Simulation summary

r2SCAN+D3(BJ) gives ordered In$_{0.625}$Ga$_{0.375}$Se$_{0.875}$S$_{0.125}$ (space group P1) a lattice constant a of 3.895 Å, a lattice constant b of 6.750 Å and a lattice constant c of 17.06 Å.
HSE predicts that iron incorporated on the beryllium sublattice in beta-beryllium monoxide (on 1 of 16 sublattice sites) (remark: doubtful: it includes the strain energy of another functional's geometry) has a substitution energy of 4.07 eV.
GGA-PBEsol predicts that the (001) surface of potassium copper sulfide (KCuS) (space group Pnma) (15.5 Å thick film) has an electron affinity of 2.50 eV.
r²SCAN predicts that ordered GdNi$_4$Si$_{0.5}$Ge$_{0.5}$ (space group Immm) has a formation energy of -0.51 eV/atom.
r²SCAN predicts that zinc niobium fluoride (ZnNbF$_6$) (space group R-3) has a lattice constant a of 5.120 Å and a lattice constant c of 14.16 Å.
In experiments on undoped Mo2RuSe4 (Chevrel phase, R-3), the band gap is 1.3 eV. HSE gives niobium incorporated on the molybdenum sublattice (site 1 of 2) in molybdenum ruthenium selenide (Mo$_2$RuSe$_4$) (space group P-1) (on 1 of 8 sublattice sites) a calculated widest gap near the Fermi level of 0.899 eV and a calculated gap between filled and empty levels of 0.000 eV.
GGA-PBEsol gives silver incorporated on the zinc sublattice in Pt$_2$ZnGa$_2$ intermetallic (space group P-3m1) (on 1 of 6 sublattice sites) a density of states within about 0.4 eV of the Fermi level of 0.323 states/eV per atom.
GGA-PBEsol predicts that SrPd$_4$Bi$_2$ intermetallic (space group P4$_2$/mnm) has a calculated band gap of 0.00 eV.
r²SCAN gives the (110) surface of CoNi$_3$Cu$_2$ intermetallic (space group P4mm) (3.5 Å thick film) a surface energy of 2.22 J/m2.
GGA-PBEsol gives the (0001) surface of Co$_2$Pt$_3$Ni intermetallic (space group P-3m1) (12.9 Å thick film) a magnetic moment of 0.90 μB/atom.
GGA-PBEsol gives a neutral manganese-on-hafnium antisite in Hf$_2$MnPd$_9$ intermetallic (space group P4/mmm) (24-atom supercell, referenced to the pure elements) a formation energy of 3.12 eV.
LDA gives ruthenium incorporated on the titanium sublattice in half-Heusler GePtTi (space group F-43m) (on 1 of 8 sublattice sites) (remark: doubtful: it includes the strain energy of another functional's geometry) a substitution energy of 4.53 eV.